Pt4Se3SO16 (Imm2); PBE0-1/3 (remark: doubtful: the cell and its end members may not have kept one structure); energy of mixing from PtSeO4 and PtSO4 in the Cmcm structure 1.700 meV/atom